## Ba<sub>5</sub>Mg(100) surface (space group C2/m), 13.6 Å film
HSE results
remark: doubtful: it includes the strain energy of another functional's geometry
E<sub>surf</sub>: 0.28 J m-2

## SiO<sub>2</sub> (space group I-42d), Pb at the Si position, 1 in 16
LDA results
remark: doubtful: it includes the strain energy of another functional's geometry
substitution energy: 7.70 eV

## TaPtZn<sub>2</sub>(110) surface (space group P4mm), 4.0 Å film
vdW-DF3-opt1 results
work function Φ: 4.63 eV

## In<sub>6</sub>Al<sub>2</sub>N<sub>5</sub>P<sub>3</sub> (space group P1)
r²SCAN results
mean density of states in a window of roughly ±0.4 eV centred on E<sub>F</sub>: 0.028 states/eV per atom

## Ca5MgS6 (space group C2/m)
SG4 results
m<sub>h</sub>* (harmonic average over directions): 0.487 m₀

## CaMgCu (space group P4/nmm)
GGA-PBEsol results
formation enthalpy: -0.08 eV per atom

## ScMoO<sub>4</sub>F (space group C2/m)
PET-OMAD-S (machine-learned potential) results
Voigt–Reuss–Hill shear modulus: 9.68 GPa
Young's modulus (Voigt–Reuss–Hill average): 26.04 GPa
Poisson's ratio (Voigt–Reuss–Hill average): 0.345
polycrystalline longitudinal elastic wave velocity v<sub>l</sub>: 3.617 km/s
v<sub>t</sub> (polycrystal): 1.759 km/s
Debye temperature from elastic wave velocities: 228.9 K

## antiferroelectric PbZrO<sub>3</sub>, Ti at the Zr position, 1 in 8
HSE results
theoretical width of the largest electronic gap close to E<sub>F</sub>: 3.896 eV
theoretical energy separation between the highest filled and lowest empty states: 3.896 eV

## Y<sub>4</sub>Ag<sub>3</sub>Zn (space group P4/mmm)
GGA-PBEsol results
theoretical bandgap energy: 0.00 eV

## Cr<sub>6</sub>AlP (space group Pm-3), neutral Al-site vacancy, 32-atom cell
LDA results
mean density of states in a window of roughly ±0.4 eV centred on E<sub>F</sub>: 0.705 states/eV per atom

## Al(001) surface (space group P4<sub>1</sub>32), 5.2 Å film
r2SCAN+D4 results
work function Φ: 4.29 eV
lab value: Al (fcc, Fm-3m): work function 4.41 eV ((001) face)

## CuTe<sub>2</sub>Se<sub>2</sub> (space group P-1), neutral Te-site vacancy, 30-atom cell, from the pure elements
HSE results
remark: doubtful: it includes the strain energy of another functional's geometry
E<sub>f</sub>: 0.05 eV

## Rb<sub>2</sub>LiVS<sub>4</sub>(010) surface (space group Fddd), 16.3 Å film
HISS results
theoretical minimum vertical band gap: 2.541 eV

## Ti<sub>2</sub>Co<sub>3</sub>NiSi<sub>2</sub>Ge<sub>2</sub> (space group C2)
r2SCAN+rVV10 results
mean density of states in a window of roughly ±0.4 eV centred on E<sub>F</sub>: 0.663 states/eV per atom
ΔE<sub>mix</sub> vs. C222 Ti<sub>2</sub>Co<sub>3</sub>NiSi<sub>4</sub> and C222 Ti<sub>2</sub>Co<sub>3</sub>NiGe<sub>4</sub>: 1.978 meV atom⁻¹

## LiDySe<sub>2</sub> (space group R-3m)
PBEsol+D3(BJ)+U results
net magnetic moment μ: 1.25 μ_B/atom

## MgCdS2 (space group Cm)
HSE results
mean atomic volume: 24.0 A^3/atom

## ScPdP(10-10) surface (space group P-62m), 22.6 Å film
r²SCAN results
E<sub>surf</sub>: 1.77 J m-2

## Sn<sub>2</sub>Ge<sub>3</sub>Se<sub>2</sub>Te<sub>3</sub>(11-20) surface (space group R3m), 6.3 Å film
SCAN results
theoretical minimum vertical band gap: 0.910 eV

## MgZn<sub>2</sub>Te<sub>3</sub>(100) surface (space group I-4m2), 6.5 Å film
HSE results
theoretical minimum vertical band gap: 2.702 eV

## SrGe<sub>2</sub> (space group Pnma), neutral Ge-site vacancy (site 1 of 3), 24-atom cell
HSE results
mean outward relaxation of the nearest neighbours around the defect: 0.031 Å
maximum host-atom displacement: 0.296 Å

## beta-USi<sub>2</sub> (space group P6/mmm)
GGA-PBEsol results
theoretical bandgap energy: 0.00 eV

## IrAl<sub>3</sub>(001) surface (space group Cmcm), 12.7 Å film
r2SCAN+rVV10 results
theoretical bandgap energy: 0.00 eV

## AgInSn<sub>2</sub>(110) surface (space group P4/mmm), 9.3 Å film
optB88-vdW results
remark: doubtful
work function Φ: 4.10 eV

## Cs3LaI6 (space group P42/m), Se substituting for I (5-fold site), 1 in 24
GGA-PBEsol results
theoretical width of the largest electronic gap close to E<sub>F</sub>: 1.965 eV
theoretical energy separation between the highest filled and lowest empty states: 0.746 eV

## TiMnRhCo(110) surface (space group F-43m), 8.4 Å film
r²SCAN results
remark: doubtful: it includes the strain energy of another functional's geometry
E<sub>surf</sub>: 2.27 J m-2

## Ruddlesden-Popper Sr<sub>2</sub>TiO<sub>4</sub> (space group I4/mmm), P at the O position (next to 2 Ti), 1 in 20
rev-vdW-DF2+U results
total magnetization of the cell: 1 μ_B
maximum atom-resolved spin moment: 0.219 μ_B

## CaTiO3 (space group Imma), Se substituting for O (4-fold site), 1 in 24
r²SCAN results
remark: doubtful
unit cell dimension b: 7.766 Å
change in cell volume per atom: 5.509 %

## Hf<sub>4</sub>Se (space group I-42d)
optB88-vdW results
mean density of states in a window of roughly ±0.2 eV centred on E<sub>F</sub>: 0.357 states/eV per atom

## Ir4Rh (space group R-3m)
SOGGA results
mean density of states in a window of roughly ±0.4 eV centred on E<sub>F</sub>: 1.037 states/eV per atom

## Hg<sub>2</sub>Zn<sub>3</sub>Se<sub>4</sub>Te (space group R3m)
Stillinger-Weber (force field) results
lowest Γ-point phonon frequency excluding acoustic modes (imaginary reported as negative): 31.02 cm^-1

## MnB<sub>2</sub>TiO<sub>6</sub> (space group R-3), neutral Ti-on-Mn antisite defect, 40-atom cell, from the pure elements
SCAN+rVV10 results
remark: doubtful: it includes the strain energy of another functional's geometry
E<sub>f</sub>: -1.39 eV

## Rh<sub>5</sub>AgIn<sub>4</sub>(101) surface (space group P4/mmm), 12.5 Å film
r2SCAN+D3(BJ)-ATM results
work function Φ: 3.93 eV